CH2C(O)CHCCH adsorbed on Mo(110) by optB88-vdW//rev-vdW-DF2 (remark: the same calculation in rev-vdW-DF2 missed its lab check) -> ΔE_form with CH₄, H₂O and H₂ gases as the energy reference 2.92 eV
aqueous cleavage of the Si-O bond of Si(CH3)3-OSi(OH)3 (a cluster model of a silylated oxide or low-k film) by HF, 3 additional explicit water molecules, 1 M etchant, associative mechanism by LC-ωPBE-D3(BJ)/SMD//B3LYP-D4 (remark: this method missed its lab check; the change with temperature is unreliable) -> log₁₀(k_TST/s⁻¹) per bond (80 °C, [etchant] = 1 M) -6.5
a-SiO₂ (4.1 OH/nm²), reaction O-H* + Ru(tmm)(CO)3 → O-Ru(CO)3(tmm·H)* (Ru(tmm)(CO)3 = tricarbonyl(trimethylenemethane)ruthenium) at a full inhibitor layer of trimethoxy(propyl)silane (bound by Si(nPr)(OMe)3 + H* → SiC5H13O2* + CH4O; 2.8 per nm²), 1.45 nm² of surface per supercell by HSE06-D3(BJ)//r²SCAN+rVV10 (remark: not checked against measurements; from a constrained structure, not a true saddle; one patch of a glass that a learned potential made; the slab has a lower form; the true top may be higher) -> E_TS − E(separated reactants) 1.94 eV, activation barrier relative to the adsorbed state 2.39 eV, shift of the transition-state energy by the inhibitor, inhibited less uninhibited surface, each at its best site 1.82 eV
NiAl (Pm-3m), step along [1-10] on the (110) surface, unreconstructed, one layer high, from the vicinal (5 5 -1) surface with terraces 14.3 Å wide, second lowest-energy edge termination in PBEsol at midway chemical potentials, whose least coordinated atom is Ni with 7 neighbours, with 0.5 fewer Al atoms per period than the crystal and its terraces would have by PBEsol -> reduction in step energy per period due to relaxation 249 meV, excess broken bonds over the flat terrace per repeat unit of the step edge (bond length ≤ 2.98 Å) 4, step-edge repeat length 4.05 Å, step height 2.02 Å
polar orthorhombic (Pca21) HfO2 with uncompensated vacancies on 1.56% of the O sites, clamped to the polar phase's (001) plane at -2% biaxial strain, in its own lowest orientation, Hf32O63 cell by r²SCAN+rVV10 -> mean atomic charge of Hf from Bader analysis 2.69 e, mean atomic charge of O from Bader analysis -1.37 e
amorphous InGaZnO4 of low density (5.53 g/cm³), O atom (bonded to 1 Ga and 2 Zn at 1.86 to 2.00 Å), defect-free, quenched sample 5 by r2SCAN (remark: such values missed their lab check; a learned potential made the glass) -> ¹⁷O quadrupolar coupling constant C_Q 3.29 MHz, asymmetry η_Q of the quadrupole coupling tensor 0.27
NiAs-type IrSn, relaxed using the r2SCAN functional by r²SCAN + Boltzmann transport with a constant mean free path (remark: this method missed its lab check; a component's sign depends on the scattering that is assumed) -> normal Hall coefficient at 295 K (low field along a, negative for n-type conduction) -0.810 ×10⁻¹⁰ m³/C, low-field ordinary Hall coefficient R_H at 295 K for B ∥ c -0.849 ×10⁻¹⁰ m³/C, direction-averaged ordinary low-field Hall coefficient R_H at 295 K (negative for electrons) -0.823 ×10⁻¹⁰ m³/C
freestanding MgO thin film with (100) surfaces and 8 cation layers derived from the Fm-3m rocksalt structure, 2×2 cell, with 1 × (O replaced by 2 Cl) on each face per 35 Å² cell by r²SCAN+rVV10 (remark: the same calculation in HSE06 missed its lab check; the k-mesh can miss a band edge) -> ionisation energy I from bulk E_v (mean of top and bottom faces) 8.61 eV
splitting of chemisorbed CH₃C into adsorbed CH₂C and a hydrogen adatom on Al-terminated θ-CuAl₂(001) by RPBE//rev-vdW-DF2 (remark: not checked against measurements) -> reaction energy for separately adsorbed reactants and products 0.82 eV
3C-SiC (F-43m), B on Si's site, 3C polytype, charge 0, spin 1/2, about C3v symmetry, nucleus: Si with 4 C at 1.89 Å, 4.65 Å from the atom with the most spin, mean of 3 alike by DD-PBE0 on HSE06 geometries (remark: the isotropic part lacks core polarization) -> ²⁹Si a_iso -2.00 MHz, b(²⁹Si) (A∥ = a + 2b) -1.04 MHz
CH₃CN on the Ni/Si-terminated (111) surface of NiSi by rev-vdW-DF2 -> minimum bond length from adsorbed-species carbon to surface silicon 1.90 Å, minimum bond length from adsorbed-species carbon to surface nickel 2.11 Å, minimum bond length from adsorbed-species nitrogen to surface silicon 1.77 Å, d(C–H) in the adsorbate 1.10 Å, C-C bond length of the adsorbed species 1.51 Å, d(C–N) in the adsorbate 1.44 Å
oxygen interstitial (O_i) in a-In-Ga-Zn-O with In:Ga:Zn = 10:1:1, at a site where it rests at charge 0 as a peroxide ion, with O bonded to Ga at 1.86 Å, In at 2.40 Å, and O bonded to Zn at 2.19 Å, In at 2.20 Å, In at 2.22 Å by HISS (remark: a learned potential made the glass; not checked against measurements, and a related check on crystals missed; one site in one model) -> E_c − ε(2−/0) 1.34 eV, ε(2−/0) − E_v 1.83 eV
amorphous WO3 with 4.1 OH per nm² (a model of tungsten's native oxide), inhibitor layer of butanethiol (bound by BuSH + OH* → C4H9S* + H2O), 1.46 nm² cell by ωB97M-V//r²SCAN+rVV10 (remark: r2SCAN+rVV10 missed its lab check on layers' densities and losses; one patch of a glass that a learned potential made; the full layer is unfavourable at 200 °C and 100 Pa; this layer may not form) -> ΔE_rxn per added molecule, 3.4 → 4.1 nm⁻² 0.21 eV
a shorted capacitor of wurtzite Al0.67Sc0.33N (0001) between Ti-ended TiN(111) electrodes, 8 cation planes thick, ordered alloy with zigzag chains of the rarer cation, rock-salt TiN strained to fit the film, abrupt single-domain model, with 1/3 N removed for each outermost cation at its top interface, at the top electrode by RPBE on r²SCAN+rVV10 geometries (remark: the same calculation in r2SCAN+rVV10 missed its lab check; the electrode is strained by up to 5.6%; includes any change in the interface's bonding) -> ferroelectric modulation of the electron barrier height (polarisation away from minus towards the electrode) -0.15 eV
amorphous HfO2 on monolayer WSe2, O atom (bonded to 1 H at 0.97 Å and 1 Hf at 1.92 Å with an angle of 131°; 1.2 Å into the amorphous HfO2 from the interface) in a stack by HSE06 ΔSCF on HSE06+D3(BJ) geometries (remark: atoms' shifts narrowly missed their lab check; one small model of the interface) -> O 1s CLS vs. mean BE inside a-HfO₂ -0.21 eV
interstitial H in amorphous Ga-Zn oxide (Ga:Zn = 5:1), 174-atom sample no. 8 by r²SCAN + transition-state theory (remark: a learned potential made the glass; not checked against measurements) -> proton-to-deuteron diffusion coefficient ratio at 100 °C 1.3, proton-to-deuteron diffusion coefficient ratio at 200 °C 1.3, proton-to-deuteron diffusion coefficient ratio at 300 °C 1.3, proton-to-deuteron diffusion coefficient ratio at 400 °C 1.3
amorphous In-Ga-Zn-O (In:Ga:Zn = 3:1:2), In atom (bonded to 5 O; to 6 O without the defect; 2.51 Å from the defect) at an O vacancy (charge +2; the missing O was bonded to 2 In and 2 Zn; nearest metals Zn at 2.1 Å, In at 2.4 Å, In at 2.5 Å, Zn at 2.5 Å and In at 3.2 Å) by LAK on r²SCAN geometries (remark: such values missed their lab check, which had only other elements; a learned potential made the glass; the sign means little, as η is near 1) -> C_Q (e²qQ/h) of ¹¹⁵In -241 MHz
amorphous In-Ga-Zn-O (In:Ga:Zn = 1:3:2), O atom (bonded to 1 In, 1 Ga and 2 Zn; 2.59 Å from the defect) at an O vacancy holding one H (charge +1; as H on metal; the missing O was bonded to 1 Ga and 3 Zn; nearest metals Ga at 1.7 Å, Zn at 2.1 Å, Zn at 2.1 Å, Zn at 2.3 Å and Ga at 3.0 Å) by HSE06 on r²SCAN geometries (remark: such values missed their lab check; a learned potential made the glass) -> ¹⁷O quadrupolar coupling constant C_Q -3.60 MHz
bare Ru(0001), reaction HfCp(OMe)3 → C8H13HfO3* + H* (by C-H scission; HfCp(OMe)3 = (cyclopentadienyl)trimethoxohafnium) at a full inhibitor layer of aniline (bound by aniline → C6H6N* + ½ H2; 1.9 per nm²), less one molecule per cell,, 1.57 nm² cell, gas at 10 Pa by transition-state theory on rev-vdW-DF2//r²SCAN+rVV10 (remark: not checked against measurements; with estimated vibrations) -> Arrhenius activation energy E_a with the adsorbed state as initial state, T = 250 °C 0.33 eV, log k (base 10, k in s⁻¹) for the surface reaction from the adsorbed state at 250 °C 9.9, decadic logarithm of the reverse reaction rate constant, k in s⁻¹, at 250 °C 3.3, log10 of the reactive sticking probability at 250 °C -0.1
bixbyite In₂O₃, oxygen-site vacancy neighboring a hydrogen interstitial (V_O–Hᵢ), total magnetic moment 1 μB for q = +2 and 0 μB for q = +1, metastable configuration at q = +1 by HISS (remark: one charge is never the lowest (negative U); the pair isn't bound at some charges; from an extrapolated curve; such barriers missed their lab check, and real ones can be far lower) -> classical activation energy for electron capture at charge +2, from the CC diagram 0.00 eV, Marcus-theory energy barrier to electron capture, initial charge +2 0.01 eV
free-standing Hf₀.₅Zr₀.₅O₂ slab (parent phase: polar orthorhombic Pca21, orientation: (001), cation layers: 6), polar c axis, alternating Hf and Zr planes, 1×2 supercell, 3 F⁻ adsorbed on the positive surface and 3 O replaced by F on the negative surface per 53 Å² cell by r²SCAN+rVV10 (remark: not checked against measurements; it may have no barrier to the lower form; only metastable) -> relative change in interlayer spacing from the bulk value for cation layers 1 and 2 (layer 1 at the positive face of the polarisation) -0.2 %, relative change in interlayer spacing from the bulk value for cation layers 2 and 3 (layer 1 at the positive face of the polarisation) 0.0 %, relative change in interlayer spacing from the bulk value for cation layers 3 and 4 (layer 1 at the positive face of the polarisation) 0.3 %, relative change in interlayer spacing from the bulk value for cation layers 4 and 5 (layer 1 at the positive face of the polarisation) 0.5 %, relative change in interlayer spacing from the bulk value for cation layers 5 and 6 (layer 1 at the positive face of the polarisation) 0.5 %
Al/Rh(111) adlayer system with atomic Al, slab area 1.01 × 10⁻¹⁴ cm² per cell by rev-vdW-DF2 (remark: not checked against measurements) -> average formation energy per adsorbate at a coverage of 1.0 nm⁻², relative to bulk Al -1.11 eV, average formation energy per adsorbate at a coverage of 7.9 nm⁻², relative to bulk Al -1.26 eV, average formation energy per adsorbate at a coverage of 9.9 nm⁻², relative to bulk Al -1.27 eV, average formation energy per adsorbate at a coverage of 11.9 nm⁻², relative to bulk Al -1.24 eV, average formation energy per adsorbate at a coverage of 13.9 nm⁻², relative to bulk Al -1.14 eV, average formation energy per adsorbate at a coverage of 15.9 nm⁻², relative to bulk Al -1.02 eV
gas-phase dissociative electron attachment e⁻ + Mo(EtCp)(CO)(NO) → Mo(EtCp)(NO)⁻ + CO by PBE0-D3(BJ)//ωB97X-D3(BJ) (remark: not checked against measurements; the double hybrid and the other functionals disagree) -> reaction threshold energy from thermochemistry at 0 K 0.94 eV
P1 Pt5 Tl1 (P4/mmm), relaxed using the r2SCAN functional by r²SCAN with spin–orbit coupling + Boltzmann transport with a constant mean free path (remark: not checked against measurements) -> relative resistivity change in a transverse magnetic field (orbital effect, averaged over three axes, B times mean free path of 100 T nm) 1.0 %, relative resistivity change in a transverse magnetic field (orbital effect, averaged over three axes, B times mean free path of 1000 T nm) 41 %, orbital magnetoresistance with field parallel to current (average of three axes, B times mean free path = 100 T nm) 0.27 %, orbital magnetoresistance with field parallel to current (average of three axes, B times mean free path = 1000 T nm) 11 %
pristine TiN(100), reaction Mo(MeCp)(CO)2(NO) → O* + C8H7MoNO2* (Mo(MeCp)(CO)2(NO) = dicarbonyl(methylcyclopentadienyl)(nitrosyl)molybdenum) at a full inhibitor layer of bis(dimethylamino)dimethylsilane (bound by SiMe2(NMe2)2 → SiC4H12N* + C2H6N*; 1.1 per nm²), 1.78 nm² of surface per supercell by r²SCAN+rVV10 (remark: its electronic state is in doubt) -> reacting N–O bond distance at the saddle point 1.77 Å, reacting N–Ti bond distance at the saddle point 2.00 Å, reacting O–Ti bond distance at the saddle point 2.99 Å
Ag2 Ba1 Ge2 (I4/mmm), relaxed using the r2SCAN functional by PBEsol -> mean Fermi velocity v_F 8.26 ×10⁵ m/s
PH3 adsorbed on hydroxylated monoclinic HfO2(-111), with 2.3 terminal OH and 2.3 bridging OH per nm², coverage 0.76 per nm², intact by RPA+rSE@PBEsol//r²SCAN+rVV10 (remark: not checked against measurements) -> binding energy to the surface (negative if bound) -0.82 eV
Al vacancy on Al-terminated fluorite AuAl2(111), unreconstructed surface, lowest-energy termination by PBEsol (remark: not checked against measurements; this ideal face wouldn't be stable in equilibrium) -> E_f^eff at 300 °C (relative to stoichiometric bulk) 0.43 eV
Si, sulfur at a substitutional site neighboring a nitrogen interstitial (S_Si–Nᵢ), net magnetization 0 μB (q = +1), 1 μB (q = 0) by DD-r²SCAN (remark: depends on the cell's size; such barriers missed their lab check, and real ones can be far lower) -> Marcus-theory energy barrier to electron capture, initial charge +1 0.04 eV
gas-phase dissociative ionization e⁻ + GeCl3(acac) → GeCl3⁺ + acac + 2 e⁻, acac: acetylacetonato by B2GP-PLYP-D3(BJ)//ωB97X-D3(BJ) (remark: not checked against measurements) -> reaction threshold energy from thermochemistry at 0 K 11.61 eV
adsorbed CH₃CCHC on Sc–Si-terminated ScSi(010) (lattice constants ordered c < a < b) by rev-vdW-DF2 -> minimum bond length from adsorbed-species carbon to surface silicon 1.90 Å, minimum bond length from adsorbed-species carbon to surface scandium 2.31 Å, largest C-C bond length inside the adsorbate 1.52 Å, d(C–H) in the adsorbate 1.11 Å
HfO₂ (polar orthorhombic, No. 29) doped with Al and Ta on 12.5% and 12.5% of the cation sites respectively, no applied stress, one SQS realization with cell contents Hf₂₄Al₄Ta₄O₆₄ by PBEsol (remark: not checked against measurements; the cell is held, and may deform if free) -> mean optical dielectric constant 5.08